Calculated properties

We ran r2SCAN meta-GGA on V$_{\mathrm{Al}}$–C$_{\mathrm{Al}}$ in α-Al$_{2}$O$_{3}$ (defect charge +3, C3 point symmetry) (remark: the ground state's spin is unsure) and found that its mean distance from C to 3 O neighbours (for the defect's C) is 1.290 Å and its net spin moment is 5 μB.